## fivefold site of GaF3(01-12), reaction Ga* + 3 F* + Htfac(g) → Ga vacancy + GaF2(tfac)(g) + HF(g) (tfac = trifluoroacetylacetonate) at a top Ga atom (originally bonded to 5 F), 2.01 nm² supercell
r2SCAN+rVV10 results
remark: this method missed its lab check on which materials etch
overall energy of reaction per atom etched: 3.82 eV

## CdF2(s) (Fm-3m), etch reaction CdF2(s) + NH3(g) → CdF2(NH3)(g)
r2SCAN+rVV10 results
overall energy of reaction per atom etched: 2.47 eV

## amorphous-phase HfOF2, reaction Hf* + 4 F* + SiI4(g) → Hf vacancy + HfF3I(g) + SiFI3(g) at a top Hf atom (originally bonded to 6 F), 1.39 nm² supercell
rev-vdW-DF2//r2SCAN+rVV10 results
remark: r2SCAN+rVV10 missed its lab check on which materials etch; one site of one small amorphous model
overall energy of reaction per atom etched: 2.11 eV

## LaCl3(s) (P63/m), etch reaction LaCl3(s) + N2H4(g) → LaCl3(N2H4)(g)
r2SCAN+rVV10 results
overall energy of reaction per atom etched: 2.15 eV

## MgF2(110) slab, reaction Mg* + 2 F* + CH3SH(g) → Mg vacancy + MgF(SCH3)(g) + HF(g) at a top Mg atom (originally bonded to 5 F), 1.58 nm² supercell
HSE06-D3(BJ)//r2SCAN+rVV10 results
remark: r2SCAN+rVV10 missed its lab check on which materials etch
overall energy of reaction per atom etched: 6.54 eV

## AgCl(100) slab, reaction Ag* + Cl* + HBr(g) → Ag vacancy + AgBr(g) + HCl(g) at a top Ag atom (originally bonded to 4 Cl), 1.81 nm² supercell
HSE06-D3(BJ)//r2SCAN+rVV10 results
remark: r2SCAN+rVV10 missed its lab check on which materials etch; the whole slab distorted, so it may not be the real surface
overall energy of reaction per atom etched: 2.57 eV

## bare alpha-Al2O3(0001), reaction Al* + 3 HCl(g) + N2H4(g) → Al vacancy holding 3 H + AlCl3(N2H4)(g) at a top Al atom (originally bonded to 3 O), 1.37 nm² supercell
HSE06-D3(BJ)//r2SCAN+rVV10 results
remark: not checked against measurements
overall energy of reaction per atom etched: -2.95 eV

## fivefold site of ScF3(100), reaction Sc* + 3 F* + 2 SiI4(g) → Sc vacancy + ScFI2(g) + 2 SiFI3(g) at a top Sc atom (originally bonded to 5 F), 1.62 nm² supercell
HSE06-D3(BJ)//r2SCAN+rVV10 results
remark: r2SCAN+rVV10 missed its lab check on which materials etch; includes a rearrangement of the surface; the vacancy's form may be peculiar to r2SCAN+rVV10
overall energy of reaction per atom etched: 5.30 eV

## BaF2(s) (Fm-3m), etch reaction BaF2(s) + NH3(g) → BaF2(NH3)(g)
RPBE//r2SCAN+rVV10 results
remark: only r2SCAN+rVV10 has a lab check's verdict
overall energy of reaction per atom etched: 2.29 eV

## W bulk crystal (Im-3m), etch reaction W(s) + 6 CO(g) → W(CO)6(g)
RPBE//r2SCAN+rVV10 results
remark: not checked against measurements
overall energy of reaction per atom etched: -4.41 eV

## fluorinated (-111) surface of monoclinic ZrO2 with 18.0 F atoms per nm², reaction Zr* + 4 F* + 2 CF3COOH(g) → Zr vacancy + ZrF2(CF3COO)2(g) + 2 HF(g) at a top Zr atom (originally bonded to 6 F; already out on the surface, 6.4 Å from its lattice site), surface: rebuilt, cell area: 1.33 nm²
rev-vdW-DF2//r2SCAN+rVV10 results
remark: r2SCAN+rVV10 missed its lab check on which materials etch; the surface has many rebuilt forms, and lower ones may exist; the surface is metastable, as it has a lower form
overall energy of reaction per atom etched: 2.58 eV

## MgCl2(10-14), reaction Mg* + 2 Cl* + CH3COOH(g) → Mg vacancy + MgCl(CH3COO)(g) + HCl(g) at a top Mg atom (originally bonded to 5 Cl), 1.56 nm² cell
HSE06-D3(BJ)//r2SCAN+rVV10 results
remark: r2SCAN+rVV10 missed its lab check on which materials etch
overall energy of reaction per atom etched: 3.25 eV